DFT results

Crystal  Space group  System  Theory  Workfunction [eV]
tetragonal Ge₂RuZr₂  #127  (100) surface, 9.7 Å film  DFT-PBEsol  3.98